{"formula": "V5Cr4Zn", "sg": "P4/mmm", "case": "(110) surface, 6.2 Å film", "xc": "r²SCAN", "work function [eV]": 4.89}
{"formula": "tetragonal Ir5Mo4V(110)", "sg": "#123", "case": "3.9 Å thick film", "xc": "HSE06", "work function [eV]": 4.61}
{"formula": "tetragonal NiPtCoFe3(110)", "sg": "#99", "case": "5.6 Å thick film", "xc": "PBEsol", "work function [eV]": 4.96}
{"formula": "tetragonal Co8Ti(110)", "sg": "#139", "case": "10.5 Å thick film", "xc": "PBEsol", "work function [eV]": 4.68}
{"formula": "tetragonal Ni4La2P3(100)", "sg": "#119", "case": "5.9 Å thick film", "xc": "PBEsol", "work function [eV]": 3.75}
{"formula": "orthorhombic Y2Sb(110)", "sg": "#62", "case": "7.6 Å thick film", "xc": "AM05", "work function [eV]": 2.60}
{"formula": "CaSc2In3", "sg": "P4/mmm", "case": "(110) surface, 10.1 Å film", "xc": "HSE12s", "work function [eV]": 3.64}
{"formula": "tetragonal Zn2Ni3Ti(110)", "sg": "#123", "case": "5.8 Å thick film", "xc": "PBEsol", "work function [eV]": 4.42}
{"formula": "orthorhombic AuMgSr(010)", "sg": "#62", "case": "8.9 Å thick film", "xc": "BEEF-vdW", "work function [eV]": 3.21}
{"formula": "Zn4Cu2Y3", "case": "(001) slab, film thickness ~8 Å, plane indexed on the ordered lattice, Lu replacing the outermost Y atoms", "xc": "LDA", "work function [eV]": 3.95}
{"formula": "orthorhombic CaBa5(010)", "sg": "#38", "case": "8.5 Å thick film", "xc": "LDA", "remark": "doubtful: the cells may differ in a second way, such as a distortion that only some of them made, so their differences needn't come from the stated change", "work function [eV]": 0.80}
{"formula": "NbWAl6", "sg": "C2/m", "case": "(010) surface, 3.9 Å film", "xc": "PBEsol", "work function [eV]": 4.35}
{"formula": "Sr2Ni4GeSi", "sg": "P-3m1", "case": "(10-10) surface, 7.0 Å film", "xc": "HISS", "work function [eV]": 2.97}
{"formula": "orthorhombic WYO4(010)", "sg": "#65", "case": "13.8 Å thick film", "xc": "TASK", "work function [eV]": 3.34}
{"formula": "cubic Ni2ZrMg(110)", "sg": "#225", "case": "4.4 Å thick film", "xc": "LDA", "work function [eV]": 3.90}
{"formula": "tetragonal Zn3Ti2Hf(101)", "sg": "#123", "case": "12.0 Å thick film", "xc": "HSE06", "remark": "doubtful", "work function [eV]": 3.82}